First-principles data

wurtzite GaN, Al_{Ga}-Zn_{Ga} associate, spin-polarized, total moment 1 μB at charge state 0 and 0 μB at charge state -1 by r2SCAN (remark: depends on the cell's size; such energies were too low in their lab check) -> vertical transition energy for radiative electron capture, initial charge state 0 2.02 eV, vertical photoionisation energy for hole release from charge state 0 0.34 eV
HfZrO₄ (No. 7), Oᵢ, spin-polarized, total moment 1 μB at charge state -1 and 0 μB at charge state -2 by r2SCAN (remark: one charge is never the lowest (negative U); such energies were too low in their lab check) -> vertical transition energy for radiative electron capture, initial charge state -1 1.79 eV
diamond cubic Si, In_{Si}-Sn_{Si} associate, spin-polarized, total moment 1 μB at charge state 0 and 0 μB at charge state -1 by HSE06 (remark: the pair isn't bound at some charges; such energies were too low in their lab check) -> vertical transition energy for radiative electron capture, initial charge state 0 0.61 eV, E_opt (vertical), electron photoionization to the conduction band from charge -1 0.90 eV, vertical emission energy for radiative capture of a hole by the defect in charge state -1 0.24 eV, vertical photoionisation energy for hole release from charge state 0 0.53 eV
beta-Ga2O3 (C2/m), P on O's site, on the O site with 3 Ga neighbours at a mean 1.91 Å, net spin 0 μB at charge +1 and 1 μB at charge 0, in a metastable form at charge +1 by HSE06 (remark: a lower electronic state was found; one charge is never the lowest (negative U); the host also self-traps holes; such energies were too low in their lab check) -> vertical emission energy for radiative capture of a hole by the defect in charge state 0 0.83 eV
C (Fd-3m), O on C's site next to a vacancy of C, net spin 1 μB at charge +1 and 2 μB at charge 0 by HISS (remark: may be a broken-symmetry spin state; such values missed their lab check) -> vertical transition energy for radiative electron capture, initial charge state +1 3.74 eV, E_opt (vertical), electron photoionization to the conduction band from charge 0 3.98 eV, vertical emission energy for radiative capture of a hole by the defect in charge state 0 2.04 eV, vertical photoionisation energy for hole release from charge state +1 2.28 eV
InGaZnO₄ (No. 10), N_{O}-V_{Zn} associate, ordered cations, on the O site with 3 In + 1 Zn neighbours (mean 2.12 Å), after electron capture on the O site with 2 Ga + 2 Zn neighbours (mean 1.99 Å), spin 0 μB at +3 and 1 μB at +2 by DD-r2SCAN (remark: it has rearranged away from the named sites; the same atoms are lower as another defect; an unsure charge correction; such values missed their lab check) -> vertical transition energy for radiative electron capture, initial charge state +3 0.20 eV, E_opt (vertical), electron photoionization to the conduction band from charge +2 3.49 eV, vertical emission energy for radiative capture of a hole by the defect in charge state +2 0.60 eV, vertical photoionisation energy for hole release from charge state +3 3.88 eV
m-ZrO₂, Sr_{Zr}, total spin moment of 2 μB in the +2 charge state and 1 μB in the +1 charge state, with a metastable structure in the +1 charge state by r2SCAN (remark: the same atoms are lower as another defect; one charge would lose its carrier to a band; such energies were too low in their lab check) -> vertical transition energy for radiative electron capture, initial charge state +2 3.79 eV